{"compound": "HfO2", "space_group": "Pca21", "system": "La on Hf's site next to Zr on Hf's site, charge 0, spin 1/2, about C1 symmetry, nucleus: Hf with 7 O at 2.02 to 2.25 Å, 2.1 Å from the atom with the most spin", "method": "DD-PBE0 on HSE06 geometries", "remark": "a lower, rearranged state exists; the electron may be partly the host's own", "site spin magnetisation (Voronoi-cell integration) [electrons]": -0.012}
{"compound": "4H-SiC", "space_group": "P63mc", "system": "O_{i}–Si_{C} center, 4H polytype, charge +1, spin 1/2, on the quasi-cubic site of C, about C1 symmetry, nucleus: C with 4 Si at 1.86 to 1.90 Å, 3.08 Å from the atom with the most spin, mean of 2 alike", "method": "r2SCAN on HSE06 geometries", "remark": "this charge is never the stable one", "site spin magnetisation (Voronoi-cell integration) [electrons]": 0.028}
{"compound": "diamond cubic Si", "system": "point defect Ag_{Si}, charge +1, spin 1, about Cs symmetry, nucleus: Si with 3 Si at 2.33 to 2.36 Å and 1 Ag at 2.47 Å, 4.12 Å from the atom with the most spin, mean of 2 alike", "method": "PBEsol on HSE06 geometries", "remark": "the ground state is unsure", "site spin magnetisation (Voronoi-cell integration) [electrons]": 0.208}
{"compound": "hexagonal La2O3", "system": "Sr_{La}–N_{O} center, charge +3, spin 1/2, on the O site with 4 La at a mean 2.39 Å, about C1 symmetry, nucleus: La with 6 O at 2.34 to 2.64 Å and 1 N at 3.29 Å, 3.29 Å from the atom with the most spin", "method": "DD-PBE0 on HSE06 geometries", "site spin magnetisation (Voronoi-cell integration) [electrons]": 0.004}
{"compound": "ordered Hf0.5Zr0.5O2", "space_group": "Pc", "system": "Sc_{Hf}–Al_{Zr} center, polar orthorhombic phase, Hf and Zr in alternate (001) planes, charge -1, spin 1/2, about C1 symmetry, nucleus: Hf with 7 O at 2.02 to 2.28 Å, 3.22 Å from the atom with the most spin", "method": "PBEsol on HSE06 geometries", "remark": "this charge is never the stable one", "site spin magnetisation (Voronoi-cell integration) [electrons]": -0.002}
{"compound": "Ge-I", "system": "point defect Mg_{Ge}, at the measured lattice, charge -1, spin 1/2, about Cs symmetry, nucleus: Ge with 4 Ge at 2.42 to 2.46 Å, 2.42 Å from the atom with the most spin, mean of 2 alike", "method": "HSE06", "remark": "not fully relaxed; probably depends on the cell's size; sensitive to the k-mesh", "site spin magnetisation (Voronoi-cell integration) [electrons]": 0.024, "integrated p spin density inside the atomic PAW sphere [electrons]": 0.012, "d-orbital spin population in the atom's PAW sphere [electrons]": 0.003}
{"compound": "hexagonal GaN", "system": "N_{i}–Fe_{Ga} center, charge +1, spin 5/2, about C1 symmetry, nucleus: N with 1 N at 1.25 Å, 1 Fe at 1.90 Å and 1 Ga at 1.91 Å, part of the defect, 1.9 Å from the atom with the most spin", "method": "r2SCAN on HSE06 geometries", "remark": "a state with opposed spins is lower; not HSE06's ground state", "site spin magnetisation (Voronoi-cell integration) [electrons]": 0.471}
{"compound": "wurtzite AlN", "space_group": "P63mc", "system": "Ga on Al's site next to a vacancy of N, charge 0, spin 1/2, about C1 symmetry, nucleus: Ga with 3 N at 1.97 to 2.00 Å, part of the defect and with the most spin", "method": "PBEsol on HSE06 geometries", "site spin magnetisation (Voronoi-cell integration) [electrons]": 0.244}